Computed values

We ran MACE-MPA-0 (machine-learned potential) on Sc3Te2S2 (C2/m) and found that its shear modulus (Hill average) is 18.98 GPa, its Young's modulus (Hill average) is 49.12 GPa, its Poisson's ratio (Hill average) is 0.294, its longitudinal speed of sound in a polycrystal is 3.896 km/s, its transverse speed of sound in a polycrystal is 2.105 km/s and its elastic Debye temperature is 238.7 K.
When Sc₄Sb₂BiP (No. 164) is calculated with MACE-MPA-0 (machine-learned potential), the shear modulus (Hill average) is 40.25 GPa, the Young's modulus (Hill average) is 101.2 GPa, the elastic constant C11 is 109.9 GPa, the elastic constant C12 is 38.69 GPa, the elastic constant C13 is 55.62 GPa and the elastic constant C33 is 106.0 GPa.
We ran PET-MAD-S 1.6 (machine-learned potential) on BaTeH₆ (No. 5) and found that its shear modulus (Hill average) is 10.59 GPa, its Young's modulus (Hill average) is 26.78 GPa, its Poisson's ratio (Hill average) is 0.264, its longitudinal speed of sound in a polycrystal is 2.869 km/s, its transverse speed of sound in a polycrystal is 1.624 km/s and its elastic Debye temperature is 223.1 K.
When W₂MoGe₆ (No. 21) is calculated with DFT (r2SCAN), the shear modulus (Hill average) is 111.9 GPa, the Young's modulus (Hill average) is 279.0 GPa, the Poisson's ratio (Hill average) is 0.247, the longitudinal speed of sound in a polycrystal is 5.496 km/s, the transverse speed of sound in a polycrystal is 3.186 km/s and the elastic Debye temperature is 426.3 K.